Calculations on tetragonal Y2Zr2O5S2 (I4/mmm) with DFT-r2SCAN yield an energy above the ground-state hull of 36 meV atom⁻¹, a cohesive energy per atom of 6.96 eV per atom and a theoretical density of 4.57 g/cm^3.
Calculations on Na3BiNp2Se6 (C2/m) with r2SCAN+rVV10 yield a Se 4p electron count per atom (filled states) of 4.7 and a band center ε_4p − E_VBM of occupied Se states of -2.75 eV.
Calculations on monoclinic CoSbTe (P2/m) with DFT-r2SCAN yield a net spin moment with SOC of 0.18 μB per formula unit.
Calculations on monoclinic K2NpSbTe4 (P2/m) with r2SCAN+rVV10 yield a maximum spin moment within an atomic sphere of 3.84 μ_B.
Calculations on tetragonal Tl2BeGeS4 (I-4) with DFT-r2SCAN yield a Tl 6s electron count per atom (filled states) of 1.9, a band center ε_6s − E_VBM of occupied Tl states of -4.15 eV, a Tl 6p electron count per atom (filled states) of 0.8, a Ge 4s electron count per atom (filled states) of 1.2, a band center ε_4s − E_VBM of occupied Ge states of -10.16 eV and a Ge 4p electron count per atom (filled states) of 2.2.
With r2SCAN+rVV10, we obtain for tetragonal Ba2Ca2BiSbN (I4mm) a nitrogen 2p density of states at the Fermi energy per eV per nitrogen atom of 0.80.
Calculations on tetragonal AcTeCl (P4/nmm) with r2SCAN+rVV10 yield an energy separation between the two highest valence bands of 0.00 eV.
With DFT-r2SCAN, we obtain for tetragonal HfCuAs2 (P4/nmm) a Hf 5d electron count per atom (filled states) of 3.1, a band center ε_5d − E_F of occupied Hf states of -4.00 eV, a Cu 3d electron count per atom (filled states) of 9.7, a band center ε_3d − E_F of occupied Cu states of -3.90 eV, an As 4s electron count per atom (filled states) of 1.6 and a band center ε_4s − E_F of occupied As states of -12.25 eV.